Calculated properties

We ran r2SCAN+rVV10 with HSE06 band edges on a Si dopant on a N site in orthorhombic C14H10N6S4Zn (P2_12_12) (equilibrated with the material's decomposition phases, lattice site 4c (0.17, 0.29, 0.94)) (remark: further charges may be stable) and found that its defect formation energy of the +1 charge state for E_F at the valence band edge is 3.12 eV.
When a vanadium dopant on a Ge site in triclinic calcium metagermanate (P-1) (2i position, fractional coordinates 0.28, 0.77, 0.5) is calculated with r2SCAN with HSE06 band edges, the 0–0 transition energy for hole capture starting from charge state 0 is 3.33 eV, the lattice reorganization energy λ (h⁺ capture, initial q = 0) is 1.24 eV, the average phonon energy ⟨ħω⟩ for hole trapping at a defect of charge 0 is 77 meV, the lower limit on the Huang–Rhys factor for hole capture by a center of charge 0 is 16.2, the ΔE_b (classical, nonradiative hole capture, q = 0) is 0.88 eV and the PL peak position for radiative hole capture by the 0 charge state is 2.09 eV.
When a Eu dopant on a Zn site in monoclinic Zn2GeSiN4 (P2_1) (Wyckoff position 2a (0.08, 0, 0.37)) is calculated with r2SCAN with HSE06 band edges, the charge-state transition level (1+/0) referenced to the VBM is 2.39 eV and the charge-state transition level (1+/0) under the CBM is 1.77 eV.
We ran r2SCAN+rVV10 with HSE06 band edges on a Cu-on-Sr antisite in hexagonal SrCuSb (P6_3/mmc) (growth conditions giving the lowest defect formation energy) and found that its E_form (E_F at midgap) is 1.06 eV.
We ran hybrid DFT (HSE06) on the (100) surface of GdPtSb (F-43m) (ending in half a plane of Pt over GdSb, from the bulk band edges) and found that its E_vac − E_CBM is 3.1 eV.
When V2Mo7 (P-3m1) is calculated with DFT (r2SCAN), the average volume per atom is 15 A^3/atom.
We ran DFT (r2SCAN) on a dilute solid solution of copper in tetragonal Ca5Zn3 (I4/mcm) (remark: it replaces Zn) and found that its solution enthalpy at the solid solubility limit is 0.04 eV and its solute-induced volume change is -6.6 Å³ per solute atom.
When the (10-11) surface plane of hexagonal Ba5As3 (P6_3/mcm) (top layer BaAs, then Ba, from the bulk band edges) is calculated with r2SCAN+rVV10, the VBM depth below vacuum is 2.8 eV.
We ran r2SCAN on a learned potential's paths on Ge(i) migration in orthorhombic lanthanum monogermanide (Pnma) (path: the easiest) and found that its E_mig is 0.53 eV.
We ran DFT (r2SCAN) on the (1 0 0) surface plane of monoclinic AgAsSeS (Pm) (top layer S, then As and, on the other side, top layer Ag, then Se) and found that its avg. surface energy γ_s is 0.27 J m⁻² and its directionally averaged mean tensile surface stress f is -0.4 N/m.
When the complex formed by a N dopant on an O site and a Ta dopant on a Hf site in monoclinic hafnium oxide is calculated with hybrid DFT (HSE06), the charge-state transition level (3+/0) referenced to the VBM is 1.41 eV, the charge-state transition level (3+/0) under the CBM is 4.28 eV, the charge-state transition level (0/1-) referenced to the VBM is 5.02 eV, the charge-state transition level (0/1-) under the CBM is 0.66 eV, the charge-state transition level (1-/2-) referenced to the VBM is 5.52 eV and the charge-state transition level (1-/2-) under the CBM is 0.17 eV.
When the (001) surface of Fe6GeSi (P4/mmm) (ending in half a plane of FeGe over 2 Fe) is calculated with DFT (r2SCAN), the Fe surface-atom displacement along the outward normal, referenced to the slab center is -0.14 Å and the Ge surface-atom displacement along the outward normal, referenced to the slab center is -0.01 Å.
When the (1 0 -1) surface plane of monoclinic As5Te7I (Cm) (top layer I, then Te, from the bulk band edges) is calculated with r2SCAN+rVV10, the E_vac − E_CBM is 4.5 eV.
When Se on Hg's site in Mg3HgSe4 (P-43m) is calculated with hybrid DFT (HSE06) (remark: further charges may be stable), the charge-state transition level (2+/1+) referenced to the VBM is 0.45 eV, the charge-state transition level (2+/1+) under the CBM is 1.88 eV, the charge-state transition level (1+/0) referenced to the VBM is 0.75 eV, the charge-state transition level (1+/0) under the CBM is 1.58 eV, the charge-state transition level (0/2-) referenced to the VBM is 2.08 eV and the charge-state transition level (0/2-) under the CBM is 0.25 eV.
When the (0 1 0) surface plane of monoclinic YAsP4 (P2_1/m) (top layer half a layer of YAs, then P, from the bulk band edges) is calculated with DFT (r2SCAN), the VBM depth below vacuum is 5.1 eV.
When an Al dopant on a Mg site in orthorhombic calcium magnesium silicide (Pnma) (growth conditions giving the lowest defect formation energy) is calculated with r2SCAN with HSE06 band edges, the defect formation energy of the +1 charge state for E_F at the valence band edge is 0.01 eV and the defect formation energy of the 0 charge state for E_F at the valence band edge is 0.29 eV.